isolated slab with 5 metal-atom layers built from bulk ferroelectric Pca21 HfO2 in the (111) orientation, polar axis c, with 4 HF taken up on each face per 45 Å² cell | one-shot HSE06 on r2SCAN+rVV10 orbitals and geometries (remark: this method missed its lab check; some molecules are loosely bound and turn easily; sensitive to the arrangement of H; the k-mesh can miss a band edge) | ionisation energy I from bulk E_v at the surface with positive bound charge: 7.17 eV | ionization energy (IE) from the bulk VBM at the face with negative polarization charge: 9.80 eV
isolated slab with 8 metal-atom layers built from bulk ferroelectric Pca21 Hf0.5Zr0.5O2 in the (101) orientation, polar axis c, Hf and Zr in alternate planes, with 1 × (NH2⁻ added on the positive face and H⁺ added on the negative face) per 37 Å² cell | r2SCAN+rVV10 (remark: the same calculation in HSE06 missed its lab check; sensitive to the arrangement of H; the k-mesh can miss a band edge) | ionisation energy I from bulk E_v at the surface with positive bound charge: 6.52 eV | ionization energy (IE) from the bulk VBM at the face with negative polarization charge: 6.10 eV
M-phase (P21/c) ZrO2 (-111) film with 3 layers of metal ions and vacuum on both sides, with 4 × (O replaced by 2 F) on each face per 44 Å² cell | HSE06 on r2SCAN+rVV10 geometries (remark: this method missed its lab check; the k-mesh can miss a band edge) | ionization energy from the bulk VBM averaged over both surfaces: 10.57 eV